Simulation summary

At the DFT-LDA level, orthorhombic AlCdZr2Ni4In2 (space group Amm2) (remark: doubtful: the cell and its end members may not have kept one structure) shows an energy relative to the composition-weighted average of CdZrNi2In and AlZrNi2In in their Cmmm forms of 1.322 meV per atom.